DFT results

crystal & case & functional & Bader effective charge of hafnium in the ground state [e] & Bader charge on Hf in the core-hole state, including the charge of the hole [e] & initial-state ΔBE(Hf 4f7/2) range across like atoms (max − min) [eV] \\
\hline
bare monoclinic HfO2(-111) & surface Hf atom (bonded to 6 O, and to Cl of the adsorbate; 1.3 Å below the adsorbate-free surface's top heavy atom; one of 2 alike) beside intact adsorbed MoOCl4, coverage 0.76 per nm² & r²SCAN on r²SCAN+rVV10 geometries & 2.63 & 2.75 & 0.06 \\